DFT results

rev-vdW-DF2 predicts that the reaction Cu(hfac)(vtms)* → Cu(vtms)* + hfac* on Al-terminated θ-CuAl2(001) precovered with 21.9 Cu per nm² (1.83 nm² cell, hfac: hexafluoroacetylacetonate, vtms: vinyltrimethylsilane, SiC5H12) (remark: this method missed its lab check on clean surfaces' barriers; the surface itself rearranges; the layer rearranges into a lower form than its reference; it may split as it lands; the saddle has no imaginary mode on a rigid slab; counts from the reactant's rearranged layer; the layer is metastable) has a reaction barrier measured from the adsorbed reactant of 0.08 eV.

optB88-vdW//rev-vdW-DF2 predicts that the reaction MoH* → Mo* + H* on Mo/N-terminated β-Mo2N(001) (remark: the same calculation in rev-vdW-DF2 missed its lab check) has a reaction barrier measured from the adsorbed reactant of 0.37 eV.

optB88-vdW//rev-vdW-DF2 gives NH₃(ads) → NH₂(ads) + H(ads) on Mo(110) at a N(CH₃)₂ precoverage of 2.7 nm⁻² (in-plane cell area 1.12 nm²) (remark: the same calculation in rev-vdW-DF2 missed its lab check on clean surfaces' barriers) a reaction barrier measured from the adsorbed reactant of 0.62 eV, an ETS − E(separately adsorbed products) of 1.70 eV and a change in transition-state energy from the clean surface, with both energies relative to the gas of 0.04 eV.

optB88-vdW//rev-vdW-DF2 predicts that the reaction CH3CHCH2* → CH3CHCH* + H* on Si-terminated Mo3Si(110) (remark: the same calculation in rev-vdW-DF2 missed its lab check) has a reaction barrier measured from the adsorbed reactant of 0.70 eV and an apparent activation energy relative to the gas-phase reactant of -0.02 eV.

RPBE//rev-vdW-DF2 gives the reaction SiH3SiH2SiH2* → SiH2SiH2* + SiH3* on Si-terminated tetragonal MoSi2(112) a reaction barrier measured from the adsorbed reactant of 0.93 eV.

rev-vdW-DF2 predicts that the reaction CH3C(C)CH3* → CH3C(C)CH2* + H* on Al-terminated γ-TiAl(110) (remark: this method missed its lab check) has a reaction barrier measured from the adsorbed reactant of 1.14 eV.

RPBE//rev-vdW-DF2 predicts that *CH₃CH₂CH₂N(CH₃)CH₃ → *CH₃CHCH₂N(CH₃)CH₃ + *H on the Ni/Si-terminated NiSi(111) facet has a reaction barrier measured from the adsorbed reactant of 1.49 eV and an apparent activation energy relative to the gas-phase reactant of 1.28 eV.

r2SCAN+rVV10//rev-vdW-DF2 predicts that the reaction BH2* → BH* + H* on Ni(111) (remark: the same calculation in rev-vdW-DF2 missed its lab check) has a reaction barrier measured from the adsorbed reactant of 0.18 eV.

optB88-vdW//rev-vdW-DF2 predicts that the reaction CH2C(CH2)CH2O* → tmm* + O* on Ru(10-15) (tmm: trimethylenemethane) (remark: the same calculation in rev-vdW-DF2 missed its lab check) has a reaction barrier measured from the adsorbed reactant of 0.75 eV.

rev-vdW-DF2 gives SiF(CH₃)₂* → Si(CH₃)₂* + F* on W(110) (remark: this method missed its lab check) a reaction barrier measured from the adsorbed reactant of 0.43 eV.

rev-vdW-DF2 gives the reaction SiF₂N(CH₃)₂* → N(CH₃)₂* + SiF₂* on Si-terminated PtSi(011) (axes b < a < c) (remark: this method missed its lab check) a reaction barrier measured from the adsorbed reactant of 0.66 eV.

RPBE//rev-vdW-DF2 gives splitting of SiH₃OC(CH₃)(CHC(CH₃)(O))* on Ir(211) into co-product adsorbates acetylacetonate (acac*) and SiH₃* (acac: acetylacetonate) (remark: a lower, chelated state may have been missed; the path may rise further; the barrier may be far too high, as the path may not begin at the reactant's lowest pose; it probably has a faster way to split; only an estimate, as no saddle converged; a reactant or product has no intact minimum; further bonds break past the saddle) a reaction barrier measured from the adsorbed reactant of 0.34 eV.

rev-vdW-DF2 gives CCHCC(ads) → CCHC(ads) + C(ads) on Rh(211) (remark: this method missed its lab check) a reaction barrier measured from the adsorbed reactant of 0.91 eV.

r2SCAN+rVV10//rev-vdW-DF2 gives SiCl₂F₂(ads) → SiClF₂(ads) + Cl(ads) on Si-terminated C54-phase TiSi₂(111) (remark: the same calculation in rev-vdW-DF2 missed its lab check) a reaction barrier measured from the adsorbed reactant of 0.72 eV and an apparent activation energy relative to the gas-phase reactant of 0.39 eV.

optB88-vdW//rev-vdW-DF2 gives the Al(CH₃)₂ClI* fragmentation step giving Al(CH₃)ClI* + CH₃* on an Al₃Sc(111) slab with an Al/Sc mixed termination (remark: the same calculation in rev-vdW-DF2 missed its lab check; a lower path, on which other bonds change too, may exist; the saddle is mainly another motion than the bond's breaking) a reaction barrier measured from the adsorbed reactant of 1.08 eV.

RPBE//rev-vdW-DF2 gives SiIN(C(CH₃)(NCH₃))(CH₃)* → Me-amd* + SiI* on the Ru/Si-terminated (110) surface of CsCl-type RuSi (Me-amd: N,N'-dimethylacetamidinate) (remark: the saddle has no imaginary mode on a rigid slab) a reaction barrier measured from the adsorbed reactant of 0.61 eV.

RPBE//rev-vdW-DF2 predicts that the TiSi(210) surface reaction SiI₃N(CH₃)₂* → SiI₂N(CH₃)₂* + I* (Si-terminated slab, cell edges b < c < a) has a reaction barrier measured from the adsorbed reactant of 0.12 eV and an apparent activation energy relative to the gas-phase reactant of 0.21 eV.

rev-vdW-DF2 gives SiCH₃(ads) → CH₃(ads) + Si(ads) on Si-terminated TaSi₂(101̄2) (remark: this method missed its lab check) a reaction barrier measured from the adsorbed reactant of 1.60 eV.

rev-vdW-DF2 gives HI_ads → H_ads + I_ads on CoSi(100), Co/Si-terminated (remark: this method missed its lab check; the saddle is mainly another motion than the bond's breaking) a reaction barrier measured from the adsorbed reactant of 0.05 eV and an apparent activation energy relative to the gas-phase reactant of -0.72 eV.

r2SCAN+rVV10//rev-vdW-DF2 predicts that SiCl₄(ads) → SiCl₃(ads) + Cl(ads) on Si-terminated Mo₅Si₃(110) (remark: the same calculation in rev-vdW-DF2 missed its lab check) has a reaction barrier measured from the adsorbed reactant of 0.66 eV and an apparent activation energy relative to the gas-phase reactant of 0.23 eV.

optB88-vdW//rev-vdW-DF2 predicts that the reaction ZrCpCl* → ZrCl* + (Cp)* on Si-terminated ZrSi2(021) (axes c < a < b) (remark: the same calculation in rev-vdW-DF2 missed its lab check; DFT didn't follow the whole path) has a reaction barrier measured from the adsorbed reactant of 1.71 eV.

rev-vdW-DF2 predicts that the reaction SiI2* → SiI* + I* on Si-terminated tetragonal WSi2(112) (remark: this method missed its lab check; a pose with a barely broken bond is lower; the saddle is mainly another motion than the bond's breaking) has a reaction barrier measured from the adsorbed reactant of 0.05 eV.

optB88-vdW//rev-vdW-DF2 predicts that the surface reaction CH₃CH₂CH₃* → CH₃CH₂CH₂* + H* on the Si-terminated MnP-type RhSi(011) surface (axes b < a < c) (remark: the same calculation in rev-vdW-DF2 missed its lab check) has a reaction barrier measured from the adsorbed reactant of 1.26 eV and an apparent activation energy relative to the gas-phase reactant of 0.82 eV.

r2SCAN+rVV10//rev-vdW-DF2 predicts that cyclo[C(CH₂CH₃)(SiI)CHCHCHCH]* decomposition to (EtCp)* and SiI* over Ni-terminated δ-Ni₂Si(100) (indexed with b < a < c) (remark: the same calculation in rev-vdW-DF2 missed its lab check; only an estimate, as no saddle converged) has a reaction barrier measured from the adsorbed reactant of 0.72 eV.